an SnS-type monolayer of SnSiTe2 (Si and Te above, Sn and Te below), in a form with no polar shift, on the polar form's lattice / DFT-LDA (remark: not checked against measurements) / energy difference ΔE relative to the polar phase 63.47 meV per 4-atom cell
amorphous HfO2 on monolayer MoS2, S vacancy (charge 0; 1.5 Å into the monolayer MoS2 from the interface; nearest its centre are Mo at 2.3 Å, Mo at 2.4 Å and Mo at 2.5 Å) in a stack / PBEsol on HSE06+D3(BJ) geometries (remark: atoms' shifts narrowly missed their lab check; one small model of the interface) / initial-state contribution to the defect-induced S 2p binding-energy shift ΔEB, averaged over 2 atoms 3.2 Å from the defect center (algebraically higher of 2 distinct shifts at that distance) 0.00 eV / defect-induced O 1s BE shift in the initial-state approximation (one atom, 3.4 Å from the defect center) 0.00 eV / mean defect-induced chemical shift of the molybdenum 3d binding energy (initial state, 2 atoms at 3.9 Å from the defect centre) 0.02 eV / defect-induced O 1s BE shift in the initial-state approximation (one atom, 3.9 Å from the defect center) -0.01 eV / defect-induced Hf 4f BE shift in the initial-state approximation (one atom, 4.0 Å from the defect center) 0.01 eV / defect-induced Mo 3d BE shift in the initial-state approximation (one atom, 4.1 Å from the defect center) 0.01 eV
Al(Me-amd)(CH3)2(ads) → Al(CH3)2(ads) + Me-amd(ads) on Al-terminated Ni2Al3(10-11), Me-amd: N,N'-dimethylacetamidinate / rev-vdW-DF2 / TS Al···N distance (bond cleavage) 2.34 Å / transition-state imaginary-mode wavenumber with immobile slab atoms, sign dropped 31 cm^-1 / q_ads(TS), net Bader charge -0.91 e / ZPE difference between transition state and initial state 0.01 eV
amorphous-phase Ga2O3, O atom (bonded to 3 Ga; 3.99 Å from the defect) at an O vacancy (charge +2; the missing O was bonded to 3 Ga; nearest metals Ga at 1.9 Å, Ga at 2.1 Å, Ga at 2.4 Å, Ga at 3.5 Å and Ga at 3.5 Å) / r2SCAN meta-GGA (remark: such values missed their lab check; a learned potential made the glass) / ¹⁷O NMR quadrupolar coupling parameter C_Q 4.76 MHz / electric field gradient asymmetry parameter 0.56
gas-phase protolysis Co(EtCp)2 + HI → Co(EtCp)I + EtCpH, EtCpH: 1-ethylcyclopentadiene / ωB97X-D3(BJ) / molar reaction entropy ΔrS at T = 298 K and p = 1 bar 79.6 J/(mol K) / zero-point energy correction to the reaction enthalpy 10.3 kJ/mol
amorphous indium zinc oxide with an atomic In:Zn ratio of 1:1, Zn atom (bonded to 4 O; 3.65 Å from the defect) at an O vacancy (charge 0; the missing O was bonded to 4 In; nearest metals In at 1.4 Å, In at 2.0 Å, In at 2.4 Å, In at 2.5 Å and Zn at 3.3 Å) / LAK on r2SCAN geometries (remark: such values missed their lab check; a learned potential made the glass) / QCC C_Q for Zn-67 -21.3 MHz
HfZrO4 (space group P-1), interstitial Al, an ordered alloy / HSE06 hybrid DFT / minimum Al–O interatomic distance in charge state 0 1.85 Å / minimum Al–O interatomic distance in charge state -1 1.93 Å
amorphous gallium zinc oxide with an atomic Ga:Zn ratio of 1:2, Zn atom (with a share of the trapped electrons; neighbours O at 2.02, 2.06 and 2.10 Å; nearest metal Ga at 2.44 Å; 3.83 Å from the defect) at interstitial H (charge -1; as a hydroxyl; nearest metals Ga at 2.3 Å, Ga at 2.5 Å, Ga at 2.5 Å, Zn at 3.0 Å and Zn at 3.5 Å) / r2SCAN meta-GGA (remark: a learned potential made the glass; metals trap two of the electrons, and in HSE06 such forms are almost never as stable as charge +1) / Δns in the atomic sphere relative to the same atom without the defect 0.06
GaSb (space group F-43m), interstitial Be at the Sb core of the 90° Shockley partial, Burgers vector 1/6⟨112⟩, line along ⟨110⟩, glide plane (111), core structure: glide set, with the double-period reconstruction, one defect per 17.3 Å of line / r2SCAN meta-GGA / distance between Be and its closest neighboring atom at the core, charge -2 2.17 Å / Löwdin charge on Be at the dislocation core in charge state -2 1.30 e / distance of the lowest-energy site from the dislocation core centre, charge state -2 0.9 Å / ΔV/V (Voronoi) of its most favorable site in the clean core (q = -2) 2.7 %
amorphous In-Ga-Zn oxide (In:Ga:Zn = 3:2:1), O atom (bonded to 1 Ga and 3 Zn; 3.53 Å from the defect) at interstitial H (charge +1; as a hydroxyl; nearest metals Zn at 2.3 Å, In at 2.4 Å, In at 2.6 Å, In at 2.7 Å and In at 3.5 Å) / r2SCAN meta-GGA (remark: not checked against measurements; a learned potential made the glass; without the cell's charged background, about 0.2 eV higher per unit of positive charge; with the core hole its sign may differ) / initial-state O 1s core-level binding energy shift relative to the O average in the defect-free film -0.22 eV / initial-state ΔBE(O 1s) vs. the same atom without the defect 0.10 eV
bare hexagonal La2O3(0001), O atom (bonded to H and C, and to La of the surface; donating an H bond to O) of intact adsorbed hexafluoroacetylacetone (enol), coverage 0.83 per nm² / r2SCAN on r2SCAN+rVV10 geometries / ground-state QTAIM charge of O -1.24 e
IrH(PF3)4* → Ir(PF3)4* + H* on Ir(111) precovered with 5.6 CO/nm², surface cell area 1.61 nm² / RPBE//rev-vdW-DF2 (remark: an adsorbed state may be short-lived; the barrier may be too high, as the path starts above the reactants' lowest state; the reactant is unbound in this method, so this means little) / forward barrier Ea,fwd, referenced to the adsorbed reactant 2.88 eV
O-site Cl in amorphous In-Zn mixed oxide ([In]:[Zn] = 1:2) / DD-PBE0 (remark: a learned potential made the glass; not checked against measurements; the sites that gave a value needn't be typical) / standard deviation σ of the site-resolved reaction energies for filling oxygen vacancies of charge +2 from ½Cl2 to give defects of charge +1 with the Fermi level at the bottom of the conduction band 0.97 eV
free-standing (110)-cut membrane of rutile-structured TiO2 (P42/mnm) comprising 6 cationic layers, (2×1) slab cell, clean, 2 Sm-for-Ti substitution and 1 V_O per 38 Å² surface unit cell, dopants in the surface cation plane / one-shot HSE06 on r2SCAN+rVV10 orbitals and geometries (remark: the same calculation in r2SCAN+rVV10 missed its lab check; includes a lasting rearrangement of the host) / Sm segregation energy relative to the central layer of the film, negative for favorable segregation -0.320 eV per Sm
amorphous gallium zinc oxide with an atomic Ga:Zn ratio of 2:1, Ga atom (bonded to 4 O; 3.47 Å from the defect) at an O vacancy holding one H (charge +1; as H on metal; the missing O was bonded to 3 Ga; nearest metals Ga at 1.6 Å, Ga at 2.7 Å, Ga at 3.2 Å, Ga at 3.4 Å and Zn at 3.4 Å) / r2SCAN meta-GGA (remark: not checked against measurements; a learned potential made the glass; without the cell's charged background, about 0.2 eV higher per unit of positive charge; with the core hole its sign may differ) / initial-state Ga 1s core-level binding energy shift relative to the Ga average in the defect-free film 0.16 eV / initial-state ΔBE(Ga 1s) vs. the same atom without the defect 0.07 eV
gas-phase abstraction from Al(C2H5)3 by atomic hydrogen to form Al(C2H4)(C2H5)2 and H2 / ωB97X-D3(BJ) / length of the first reactant's carbon–hydrogen bond undergoing reaction 1.10 Å / Mayer bond order of the reacting C-H bond in the first reactant 0.96 / Hirshfeld charge of Al in the first reactant 0.57 e / Hirshfeld charge of the reaction-site C atom in the first reactant -0.12 e